DFT results

With LDA, we obtain for Sb substituting for Te (site 4 of 6) in Cd6HgSeTe6 [R3m] (1 in 18) (remark: doubtful) a total spin magnetic moment of the cell of 0.002 Bohr magnetons and a largest local spin magnetic moment μ_spin of 0.000 Bohr magnetons.
Calculations on Cl-site S (S_Cl) in rhombohedral LiH3N3C3O3Cl [No. 160] (on 1 of 4 sublattice sites) with PBEsol yield a total spin magnetic moment of the cell of 1 Bohr magnetons and a largest local spin magnetic moment μ_spin of 0.488 Bohr magnetons.